DFT results

- LaRhSi (P4/nmm, tetragonal): r²SCAN+rVV10, from the Fermi surface mean intraband plasma frequency 2.92 eV
- K2Mn3P3 (Imm2, orthorhombic): r²SCAN, from the Fermi surface mean intraband plasma frequency 1.67 eV